With DFT (PBEsol), we obtain for the band of the O-H stretch of OH bonded to Hf (the 2nd highest in wavenumber of 3 such; one mode per cell) at the reacting site before the step Hf-O-H* + GaMe3 → Hf-O-GaMe2* + CH4 (earlier: HfCl4 binds at O-H and loses Cl as HCl, then H2O replaces the grafted group's Cl with OH, releasing HCl (three times)) on (101) surface of α-cristobalite SiO<sub>2</sub> with 4.9 Q³ silanols/nm² (in-plane cell area of 1.6 nm²) (remark: not checked against measurements; rough, from few k-points) an IR intensity per cell summed over both in-plane directions of 140 km/mol.